Simulation summary

At the r2SCAN molecular dynamics level, a recoiling Ga atom in Ga1 Sb1 (No. 216) (PKA coordinated by 4 Sb, 144-atom supercell, 0 K, recoil about 3° off [110] and 38° from the direction to a bonded neighbor, impact parameter 0.2 Å with the Ga atom 4.3 Å ahead, single trajectory, PKA energy 8.29 eV) shows an instantaneous KE of the primary recoil (t = 653.85 fs) of 0.06 eV and an instantaneous KE of the primary recoil (t = 976.35 fs) of 0.07 eV.
At the r2SCAN molecular dynamics level, a recoiling Al atom in Al1 N1 (No. 186) (wurtzite, coordinated by 4 N, 192-atom supercell at 0 K, recoil direction about 3° from [0001̄] and 69° from the direction to a bonded neighbor, impact parameter 0.2 Å with the N atom 3.1 Å ahead, single trajectory at a recoil energy of 106 eV) shows an instantaneous KE of the primary recoil (t = 405.61 fs) of 0.20 eV.
At the r2SCAN molecular dynamics level, a recoiling Al atom in Al1 Sb1 (No. 216) (single 13.1 eV recoil event, 4 Sb nearest neighbours, 144-atom supercell at 0 K, initial velocity ~3° from [111] and 3° from the vector to one of those neighbours, aimed to miss the Sb atom 2.7 Å ahead by 0.1 Å) shows an instantaneous KE of the primary recoil (t = 36.08 fs) of 5.83 eV, an instantaneous KE of the primary recoil (t = 54.74 fs) of 4.63 eV, an instantaneous KE of the primary recoil (t = 82.19 fs) of 2.83 eV, an instantaneous KE of the primary recoil (t = 120.87 fs) of 0.67 eV, an instantaneous KE of the primary recoil (t = 184.18 fs) of 0.32 eV and an instantaneous KE of the primary recoil (t = 271.84 fs) of 0.22 eV.
According to r2SCAN molecular dynamics, a recoiling Ga atom in Ga1 P1 (No. 216) (single 18.8 eV recoil event, 4 P nearest neighbours, 144-atom supercell at 0 K, initial velocity ~3° from [100] and 53° from the vector to one of those neighbours, aimed to miss the P atom 4.2 Å ahead by 1.8 Å) has an instantaneous KE of the primary recoil (t = 6.01 fs) of 17.85 eV, an instantaneous KE of the primary recoil (t = 7.61 fs) of 17.34 eV, an instantaneous KE of the primary recoil (t = 12.57 fs) of 15.55 eV, an instantaneous KE of the primary recoil (t = 17.82 fs) of 13.95 eV, an instantaneous KE of the primary recoil (t = 27.12 fs) of 12.33 eV and an instantaneous KE of the primary recoil (t = 38.94 fs) of 10.98 eV.
According to r2SCAN molecular dynamics, a recoiling P atom in In1 P1 (No. 216) (PKA coordinated by 4 In, 144-atom supercell, 0 K, recoil about 3° off [110] and 33° from the direction to a bonded neighbor, impact parameter 0.2 Å with the P atom 4.2 Å ahead, single trajectory, PKA energy 17.2 eV) has an instantaneous KE of the primary recoil (t = 38.76 fs) of 6.70 eV, an instantaneous KE of the primary recoil (t = 57.2 fs) of 4.95 eV, an instantaneous KE of the primary recoil (t = 86.97 fs) of 3.04 eV, an instantaneous KE of the primary recoil (t = 131.93 fs) of 0.57 eV, an instantaneous KE of the primary recoil (t = 194.4 fs) of 0.16 eV and an instantaneous KE of the primary recoil (t = 293.54 fs) of 0.55 eV.
According to r2SCAN molecular dynamics, a recoiling Se atom in WSe2 (2H polytype, bonded to 3 W, 150-atom cell at 0 K, at r2SCAN+rVV10's lattice, kicked along [-1 0.04 0.96 0.42], 4° from pointing at a bonded neighbour, on a line that passes 0.2 Å from the W atom 2.5 Å ahead, one trajectory after a recoil of 35.7 eV) has an instantaneous KE of the primary recoil (t = 6.09 fs) of 31.67 eV, an instantaneous KE of the primary recoil (t = 8.71 fs) of 25.08 eV, an instantaneous KE of the primary recoil (t = 13.78 fs) of 5.01 eV, an instantaneous KE of the primary recoil (t = 20.2 fs) of 2.83 eV, an instantaneous KE of the primary recoil (t = 27.22 fs) of 7.34 eV and an instantaneous KE of the primary recoil (t = 42.18 fs) of 7.48 eV.
According to r2SCAN molecular dynamics, a recoiling S atom in S2 W1 (2H, 3-fold W-coordinated PKA, 150 atoms, T = 0 K, r2SCAN+rVV10 lattice constants, PKA direction [0.8 -1 0.2 -0.14] at 60° to a bond, impact parameter 1.4 Å on the S atom 2.8 Å ahead, one run, E_PKA = 14.3 eV) has an instantaneous KE of the primary recoil (t = 442.38 fs) of 0.25 eV and an instantaneous KE of the primary recoil (t = 664.1 fs) of 0.01 eV.
According to r2SCAN molecular dynamics, a recoiling F atom in Al1 F3 (α-AlF₃ structure, PKA bonded to 2 Al, 176-atom cell, T = 0 K, PKA direction [0.76 0.24 -1 0.91], 28° off the closest bond direction, path passing 0.7 Å from the F atom 5.0 Å downstream, one run with E_PKA = 46.9 eV) has an instantaneous KE of the primary recoil (t = 3.1 fs) of 39.67 eV, an instantaneous KE of the primary recoil (t = 4.15 fs) of 32.52 eV, an instantaneous KE of the primary recoil (t = 6.46 fs) of 20.96 eV, an instantaneous KE of the primary recoil (t = 9.32 fs) of 11.51 eV, an instantaneous KE of the primary recoil (t = 13.88 fs) of 6.49 eV and an instantaneous KE of the primary recoil (t = 20.44 fs) of 6.17 eV.